With DFT (r2SCAN), we obtain for an In atom (bonded to 5 O; 3.63 Å from the defect) at interstitial H (charge -1; as H on metal; nearest metals In at 1.8 Å, In at 2.3 Å, In at 2.5 Å, In at 3.1 Å and In at 3.1 Å) in amorphous indium-zinc oxide (5:1 In:Zn) (remark: such values missed their lab check, which had only other elements; a learned potential made the glass; usually not the lowest form at this charge; includes a lasting rearrangement of the glass) a ¹¹⁵In quadrupolar coupling constant C_Q of -181 MHz and a ηQ of 0.74.
With DFT (r2SCAN), we obtain for an In atom (bonded to 4 O; to 5 O without the defect; 2.54 Å from the defect) at an O vacancy (charge +2; the missing O was bonded to 3 In; nearest metals In at 2.4 Å, In at 2.5 Å, In at 3.0 Å, Zn at 3.1 Å and In at 3.2 Å) in amorphous In-Ga-Zn oxide (In:Ga:Zn = 3:1:1) (remark: such values missed their lab check, which had only other elements; a learned potential made the glass) a ¹¹⁵In quadrupolar coupling constant C_Q of 200 MHz and a ηQ of 0.43.
Calculations on an In atom (bonded to 6 O; 3.79 Å from the defect) at interstitial H (charge -1; as H on metal; nearest metals Ga at 1.6 Å, Ga at 1.9 Å, Ga at 2.6 Å, Ga at 2.9 Å and Ga at 3.0 Å) in amorphous indium-gallium oxide (1:5 In:Ga) with HSE06 on r²SCAN geometries (remark: such values missed their lab check, which had only other elements; a learned potential made the glass; usually not the lowest form at this charge) yield a ¹¹⁵In quadrupolar coupling constant C_Q of 100 MHz.
With DFT (r2SCAN), we obtain for an In atom (bonded to 6 O at 2.07 to 2.45 Å) in amorphous In-Zn oxide (In:Zn = 2:1) (defect-free, quenched sample 3) (remark: such values missed their lab check, which had only other elements; a learned potential made the glass; the sign means little, as η is near 1) a ¹¹⁵In quadrupolar coupling constant C_Q of -204 MHz and a ηQ of 0.98.
Calculations on an In atom (bonded to 6 O; 3.57 Å from the defect) at an O vacancy holding one H (charge +1; as H on metal; the missing O was bonded to 2 In, 1 Ga and 1 Zn; nearest metals Ga at 1.6 Å, Zn at 2.1 Å, In at 2.4 Å, In at 2.5 Å and Ga at 3.2 Å) in amorphous In-Ga-Zn oxide (In:Ga:Zn = 4:1:1) with HSE06 on r²SCAN geometries (remark: such values missed their lab check, which had only other elements; a learned potential made the glass) yield a ¹¹⁵In quadrupolar coupling constant C_Q of -172 MHz.
With HSE06 on r²SCAN geometries, we obtain for an In atom (bonded to 5 O; 2.44 Å from the defect) at an O vacancy with one H 3.7 Å away (charge -1; as H on metal; the missing O was bonded to 1 In and 2 Ga; the metals nearest to the vacant site are In at 1.5 Å, In at 2.0 Å, In at 2.4 Å, In at 3.3 Å and Ga at 3.3 Å) in amorphous indium-gallium oxide (1:1 In:Ga) (remark: such values missed their lab check, which had only other elements; a learned potential made the glass; it may ionize in a larger cell; metals trap two of the electrons, and in HSE06 such forms are almost never as stable as charge +1) a ¹¹⁵In quadrupolar coupling constant C_Q of 384 MHz.
With DFT (r2SCAN), we obtain for an In atom (bonded to 6 O at 2.08 to 2.53 Å) in amorphous In-Ga-Zn oxide (In:Ga:Zn = 3:2:1) (defect-free, quenched sample 7) (remark: such values missed their lab check, which had only other elements; a learned potential made the glass) a ¹¹⁵In quadrupolar coupling constant C_Q of 229 MHz and a ηQ of 0.84.
Calculations on an In atom (bonded to 7 O; 3.54 Å from the defect) at interstitial H (charge -1; as H on metal; nearest metals In at 2.0 Å, In at 2.0 Å, Ga at 3.0 Å, Ga at 3.2 Å and In at 3.5 Å) in amorphous indium-gallium oxide (2:1 In:Ga) with HSE06 on r²SCAN geometries (remark: such values missed their lab check, which had only other elements; a learned potential made the glass; usually not the lowest form at this charge; includes a lasting rearrangement of the glass) yield a ¹¹⁵In quadrupolar coupling constant C_Q of 152 MHz.
Calculations on an In atom (bonded to 5 O; 3.63 Å from the defect) at an O vacancy with one H 3.2 Å away (charge -1; as H on metal; the missing O was bonded to 4 Zn; the metals nearest to the vacant site are Zn at 1.5 Å, Zn at 1.6 Å, Zn at 2.0 Å, Zn at 2.7 Å and Zn at 3.2 Å) in amorphous In-Zn oxide (In:Zn = 1:3) with HSE06 on r²SCAN geometries (remark: such values missed their lab check, which had only other elements; a learned potential made the glass; it may ionize in a larger cell; metals trap two of the electrons, and in HSE06 such forms are almost never as stable as charge +1) yield a ¹¹⁵In quadrupolar coupling constant C_Q of -196 MHz.
With DFT (r2SCAN), we obtain for an In atom (bonded to 6 O; to 5 O without the defect; 3.55 Å from the defect) at an O vacancy (charge 0; the missing O was bonded to 5 Zn; nearest metals Zn at 1.7 Å, Zn at 1.8 Å, Zn at 2.0 Å, Zn at 2.1 Å and Zn at 2.5 Å) in amorphous indium-zinc oxide (1:2 In:Zn) (remark: such values missed their lab check, which had only other elements; a learned potential made the glass; it may ionize in a larger cell) a ¹¹⁵In quadrupolar coupling constant C_Q of 111 MHz and a ηQ of 0.89.
With LAK on r²SCAN geometries, we obtain for an In atom (bonded to 6 O; to 5 O without the defect; 2.56 Å from the defect) at interstitial H (charge -1; as a hydroxyl; nearest metals Zn at 2.6 Å, Zn at 2.6 Å, In at 2.6 Å, In at 2.6 Å and Ga at 2.7 Å) in amorphous In-Ga-Zn oxide (In:Ga:Zn = 5:1:3) (remark: such values missed their lab check, which had only other elements; a learned potential made the glass; metals trap two of the electrons, and in HSE06 such forms are almost never as stable as charge +1; includes a lasting rearrangement of the glass) a ¹¹⁵In quadrupolar coupling constant C_Q of -104 MHz.
With HSE06 on r²SCAN geometries, we obtain for an In atom (with a share of the trapped electrons; neighbours O at 2.18, 2.24, 2.30 and 2.30 Å; nearest metal Zn at 3.05 Å; 1.75 Å from the defect) at an O vacancy (charge 0; the missing O was bonded to 2 In and 1 Zn; nearest metals In at 1.7 Å, In at 2.2 Å, Zn at 2.4 Å, In at 3.0 Å and In at 3.1 Å) in amorphous In-Ga-Zn oxide (In:Ga:Zn = 2:1:3) (remark: such values missed their lab check, which had only other elements; a learned potential made the glass) a ¹¹⁵In quadrupolar coupling constant C_Q of -200 MHz and a ηQ of 0.53.
Calculations on an In atom (bonded to 5 O; 2.94 Å from the defect) at an O vacancy holding two H (charge 0; as two H on metals; the missing O was bonded to 4 In; nearest metals In at 2.1 Å, In at 2.2 Å, In at 2.4 Å, In at 2.9 Å and In at 3.9 Å) in amorphous In2O3 (a-In2O3) with DFT (r2SCAN) (remark: such values missed their lab check, which had only other elements; a learned potential made the glass) yield a ¹¹⁵In quadrupolar coupling constant C_Q of 258 MHz and a ηQ of 0.29.
Calculations on an In atom (bonded to 6 O; 3.58 Å from the defect) at an O vacancy with one H 2.3 Å away (charge -1; as H on metal; the missing O was bonded to 3 In and 1 Ga; the metals nearest to the vacant site are Ga at 1.8 Å, In at 2.1 Å, In at 2.3 Å, In at 2.7 Å and Zn at 3.0 Å) in amorphous phase of In-Ga-Zn-O with 3:1:2 cation stoichiometry with DFT (r2SCAN) (remark: such values missed their lab check, which had only other elements; a learned potential made the glass; the structure isn't a minimum in HSE06; it may ionize in a larger cell; metals trap two of the electrons, and in HSE06 such forms are almost never as stable as charge +1) yield a ¹¹⁵In quadrupolar coupling constant C_Q of 208 MHz and a ηQ of 0.85.
With DFT (r2SCAN), we obtain for an In atom (bonded to 6 O at 2.10 to 2.33 Å) in amorphous phase of In-Ga-Zn-O with 10:1:1 cation stoichiometry (defect-free, melt-quenched sample 6) (remark: such values missed their lab check, which had only other elements; a learned potential made the glass) a ¹¹⁵In quadrupolar coupling constant C_Q of -232 MHz and a ηQ of 0.55.
With DFT (r2SCAN), we obtain for an In atom (bonded to 5 O; 2.31 Å from the defect) at an O vacancy (charge +2; the missing O was bonded to 1 In and 3 Zn; nearest metals Zn at 2.2 Å, In at 2.3 Å, Zn at 2.3 Å, Zn at 2.9 Å and Zn at 3.7 Å) in amorphous phase of In-Ga-Zn-O with 5:1:6 cation stoichiometry (remark: such values missed their lab check, which had only other elements; a learned potential made the glass; includes a lasting rearrangement of the glass) a ¹¹⁵In quadrupolar coupling constant C_Q of -395 MHz and a ηQ of 0.51.